MgZn5O6 (space group R3), neutral Zn vacancy (site 2 of 3), 24-atom cell by PBEsol -> mean outward relaxation of the nearest neighbours around the defect 0.255 Å, maximum host-atom displacement 0.273 Å
Al (space group Fm-3m), (001) surface, 6.0 Å film by WC (remark: doubtful) -> density of states N(E) averaged over approximately EF ± 0.2 eV 0.375 states/eV per atom
Zn6Ga2AlBN8 (space group P1, no. 1) by LDA -> hole effective mass (harmonic mean over directions) 1.066 m0
Fe2CoPt (space group Cmcm, no. 63), (0 0 1)-oriented surface, 4.1 Å film by r2SCAN -> theoretical bandgap 0.00 eV
Pt3Au (space group Cmmm, no. 65), silver substituting for platinum (Ag_Pt) (next to 2 Au and 10 Pt), 16.7% Ag by WC -> density of states N(E) averaged over approximately EF ± 0.4 eV 0.839 states/eV per atom
B20 manganese monogermanide, (0 0 1)-oriented surface, 7.0 Å film by PBEsol -> surface energy σ 1.66 J/m²
LiMg3Ag4 (space group Im-3m, no. 229) by PBE -> length of lattice vector a 6.606 Å
In2Al2PAs3 (space group Cm), (010) surface, 4.1 Å film by PBEsol -> electron affinity 3.73 eV
Sc2AlGaO6 (space group R3, no. 146) by HSE06 -> theoretical bandgap 6.59 eV
silver nitrite (space group Imm2, no. 44), silicon substituting for nitrogen (Si_N), 1 in 8 by r2SCAN -> theoretical largest energy gap near the Fermi level 1.264 eV, theoretical gap between the highest occupied and lowest unoccupied levels 0.000 eV
ordered Ga0.25Al0.75N (space group P3m1, no. 156) by LDA -> length of lattice vector a 3.107 Å, cell parameter along the c axis 10.02 Å
Ti2CuAl (space group Pmmm) by PBE -> theoretical bandgap 0.00 eV